vdW-DF gives W_Nb in SbNbS4 (space group P-6m2) (14.3% W substitution) a density of states within about 0.4 eV of the Fermi level of 0.507 states/eV per atom.

DFT (PBEsol) gives C_B (site 1 of 2) in Rh6B2Sn5 (space group P-62m) (1 out of 4) a density of states within about 0.4 eV of the Fermi level of 0.323 states/eV per atom.

DFT (PBEsol) predicts that Se_P in Ca2SnPCl3 (space group P4/mmm) (1 out of 4) has a density of states within about 0.4 eV of the Fermi level of 0.160 states/eV per atom.

r2SCAN meta-GGA gives hexagonal Pd2Ge (space group P-62m) a density of states within about 0.4 eV of the Fermi level of 0.236 states/eV per atom.

r2SCAN meta-GGA predicts that Te_Sb⁰ in GST124 (space group R-3m) (periodic cell with 28 atoms) has a density of states within about 0.4 eV of the Fermi level of 0.412 states/eV per atom.

r2SCAN meta-GGA gives the NiAs-type chromium monotelluride (11-20) surface (4.0 Å thick) (remark: doubtful) a density of states within about 0.4 eV of the Fermi level of 0.588 states/eV per atom and a spin polarisation near the Fermi level of 99.89 %.

DFT (PBEsol) predicts that Zn_Co in TiMoCo (space group Ima2) (1 out of 8) has a density of states within about 0.4 eV of the Fermi level of 1.071 states/eV per atom.

DFT-LDA predicts that P_S in thiospinel tricobalt tetrasulfide (12.5% P substitution) has a density of states within about 0.4 eV of the Fermi level of 0.662 states/eV per atom.

SCAN predicts that V_Al⁰ in C15 yttrium dialuminide (periodic cell with 24 atoms) has a density of states within about 0.4 eV of the Fermi level of 0.563 states/eV per atom.

DFT (PBEsol) gives Co4NiSi10 (space group C2/m) a density of states within about 0.4 eV of the Fermi level of 0.289 states/eV per atom.

r2SCAN meta-GGA predicts that cubic Laves phase NbCr2 has a density of states within about 0.4 eV of the Fermi level of 0.940 states/eV per atom.

PBE+rVV10L predicts that TaNbCN (space group P3m1) (under -0.5% of biaxial strain in the (0001) plane) has a density of states within about 0.4 eV of the Fermi level of 0.386 states/eV per atom.

r2SCAN meta-GGA gives Ta3WMo2 (space group Amm2) a density of states within about 0.4 eV of the Fermi level of 0.664 states/eV per atom.

revTPSS predicts that In_Mo (site 1 of 3) in NbMo3S8 (space group Pmm2) (1 out of 6) (remark: doubtful) has a density of states within about 0.4 eV of the Fermi level of 0.486 states/eV per atom.

DFT (PBE) predicts that Ta_W⁰ in TaW (space group Cmmm) (periodic cell with 32 atoms) has a density of states within about 0.4 eV of the Fermi level of 0.761 states/eV per atom.

DFT (PBEsol) predicts that W3Mo2C2P3 (space group P3m1) has a density of states within about 0.4 eV of the Fermi level of 0.380 states/eV per atom.